Calculated properties

BaGeB₂S₆ (No. 1) by r2SCAN shifted to the HSE06 gap => long-wavelength refractive index 2.39, electronic part of the relative permittivity (εel) 5.73, index of refraction n for 589 nm light 2.50, long-wavelength refractive-index anisotropy 0.089, double refraction for 589 nm light 0.115, Abbe number 18